Computed values

| Crystal | Symmetry | System | Theory | Remark | Result |
|---|---|---|---|---|---|
| Ca6HfO8 | Fm-3m, No. 225 | calcium vacancy | r2SCAN with HSE06 band edges | - | transition level above valence band (-1/-2) 1.63 eV; transition level below conduction band (-1/-2) 4.22 eV |
| zircon thorium orthogermanate | - | (110) facet, outermost layer 2 O, subsurface ThGe | DFT-r2SCAN | - | outer atoms move out from slab middle (O) 0.02 Å |
| distrontium divanadate (Sr2V2O7) | P-1, No. 2 | (001) facet, outermost layer O, subsurface O and SrO | DFT-r2SCAN | - | surface energy 0.58 J/m2 |
| GaAl7N8 | Cm, No. 8 | magnesium replacing aluminum, 2a position (0.09, 0, 0.67), optimal growth conditions for forming this defect | r2SCAN with HSE06 band edges | further charges may be stable | formation energy with Fermi level in mid gap 0.53 eV |
| PdTiO4 | I41md | Al on Ti's site | DFT-HSE06 | further charges may be stable | transition level above valence band (0/-1) 0.38 eV; transition level below conduction band (0/-1) 1.78 eV |
| ZnSeO3 | Pnma | Co on Zn's site | r2SCAN with HSE06 band edges | - | emission width at 300 K (hole capture at charge -1) 0.51 eV |
| Mg2(BO3)F | Pnma, No. 62 | (111) facet, outermost layer Mg, subsurface OF, from the bulk band edges | DFT-r2SCAN | - | ionization energy 5.65 eV |
| aragonite-type strontium carbonate | - | strontium vacancy | r2SCAN with HSE06 band edges | further charges may be stable | unpaired electrons (charge -1) 1; unpaired electrons (charge -2) 0.00 |
| Ga0.364Al0.636As | F-43m | random alloy | DFT-r2SCAN | - | mixing energy 3.0 meV/atom; interaction parameter 0.026 eV per shared site; density 4.27 g/cm³; volume above Vegard's law 0.0 % |
| FeNbTe2 | P21/c, No. 14 | - | r2SCAN+rVV10 | - | energy of formation -0.36 eV/atom |
| Al3O3N | Pnma | (100) surface, ending in half a plane of AlON over Al2O2, AlON and Al2O2, from the bulk band edges | DFT-r2SCAN | - | electron affinity 2.31 eV |
| monoclinic ZrO2 | P21/c | Ca on Zr's site next to F on O's site | DFT-HSE06 | the host may rearrange around Ca_Zr–F_O(+1) | transition level above valence band (+1/-1) 1.12 eV; transition level below conduction band (+1/-1) 4.09 eV |
| ZnO | P63mc | Ti migration by the vacancy mechanism, wurtzite, on Zn's site, paired with a vacancy of Zn, charge 0 | DFT-r2SCAN | - | migration barrier (within the (0 0 1) plane) 1.39 eV; top of the highest hop in which the guest moves 1.39 eV; upper bound on the migration barrier (in all three dimensions) 1.89 eV |
| Ba2MnSi2O7 | C2/c | (010) surface, ending in 2 Ba over 2 O, from the bulk band edges | r2SCAN+U | - | ionization energy 3.00 eV |
| β-gallia | C2/m, No. 12 | germanium-magnesium pair (Ge_Ga–Mg_Ga) | DFT-r2SCAN | - | transition level above valence band (+1/0) -0.07 eV |
| CaBi2O4 | C2/m, No. 12 | lead replacing bismuth, Δμ at the growth limit of lowest defect ΔHf | r2SCAN with HSE06 band edges | - | formation energy with Fermi level in mid gap 0.70 eV |